DFT results

## Ga₅InTe₃Se₃ (space group Cm, monoclinic), under biaxial strain of -0.5% in the (001) plane
M06-SX results
calculated min. direct gap: 1.764 eV

## BaZrO3 (space group R-3), on the lattice of SrZrO3
PET-OMat-S (machine-learned potential) results
bulk elastic modulus: 135 GPa

## ZnHf₅ (space group P4/mmm, tetragonal)
GGA-PBEsol results
density of states N(E) averaged over approximately EF ± 0.2 eV: 1.162 states/eV per atom
VRH shear modulus G: 49.35 GPa
VRH Young's modulus: 129.2 GPa
elastic tensor component C11: 179.6 GPa
elastic tensor component C12: 61.45 GPa
elastic tensor component C13: 98.39 GPa

## HfO2 (space group Pbca)
MACE-MPA-0 (machine-learned potential) results
ΔHf: -3.71 eV atom⁻¹
measured: HfO2 (phase not stated): formation enthalpy -1118 kJ/mol (298 K)